{"compound": "CH2CCH2 on the (111) surface of molybdenum", "method": "detailed balance with unit sticking on r²SCAN+rVV10//rev-vdW-DF2", "remark": "the same calculation in rev-vdW-DF2 missed its lab check on binding energies", "log10(k_d/s⁻¹) for desorption at 200 °C": -13.4, "log10(k_d/s⁻¹) for desorption at 300 °C": -8.0, "log10(k_d/s⁻¹) for desorption at 400 °C": -4.3}